First-principles data

crystal & space group & system & functional & remark & result \\
\hline
Hf$_{2}$S$_{3}$Se & - & freestanding sheet, ε$_{yy}$ = +3%, other strain components zero, y in-plane and ⊥ shortest lattice vector & RPBE & - & E$_{strained}$ − E$_{unstrained}$ 7.672 meV per atom; 2D uniaxial stress σ (positive in tension) 2.086 N/m \\
Ta$_{3}$Mo$_{2}$CrN$_{6}$ & P3m1 & - & MACE-MPA-0 (machine-learned potential) & - & atomic volume 10.3 Å³/atom \\
HfZrO$_{4}$ & C2/m & - & DFT (PBE) & - & smallest first-neighbour distance of hafnium 2.204 Å; maximum distance from Hf to its first-shell neighbors 2.209 Å \\
NiAuSn$_{8}$ & C222 & using the PdAuSn$_{8}$ cell parameters & DFT (PBEsol) & - & nearest-neighbor distance averaged over all atoms 2.730 Å; average Ni-site bond length (8 nearest neighbors) 2.714 Å \\
WMo3S8 & Cm & +1% uniaxial strain along [010] & PBE+D3(BJ) & - & atomic volume 17.3 Å³/atom \\
ScInO$_{3}$ & R32 & - & DFT (r2SCAN) & - & calculated density 5.594 g/cm3; nearest-neighbor distance averaged over all atoms 2.103 Å; unit-cell parameter a 5.423 Å; unit-cell edge length c 14.53 Å; average In-site bond length (6 nearest neighbors) 2.198 Å \\
LuYO$_{2}$F$_{2}$ & R3m & using the SmYO$_{2}$F$_{2}$ cell parameters & DFT (PBEsol) & - & calculated band-gap energy 4.96 eV \\
PbSi$_{3}$C$_{4}$ & P3m1 & - & DFT (LDA) & - & harmonic average of the effective mass of holes over crystal directions 0.597 m0; polycrystalline shear modulus in the Voigt-Reuss-Hill approximation 150.2 GPa; Young's modulus (Voigt–Reuss–Hill average) 357.1 GPa; second-order elastic constant C$_{11}$ 410.6 GPa; second-order elastic constant C$_{12}$ 99.83 GPa \\
Ge$_{5}$C$_{3}$ & Pmm2 & - & DFT (LDA) & - & calculated band-gap energy 0.00 eV \\
MgZnW$_{2}$O$_{8}$ & P2 & -1% axial strain in the [001] direction & DFT (PBEsol) & - & maximum distance from Mg to its first-shell neighbors 2.146 Å; average lateral strain 0.326 % \\
Ti$_{3}$TaNb$_{2}$C$_{6}$ & P2/m & - & LAK & - & calculated band-gap energy 0.00 eV \\
cubic perovskite BaCrO$_{3}$ & Pm$\bar{3}$m & - & DFT (PBEsol) & not the ground state & atomic volume 11.7 Å³/atom \\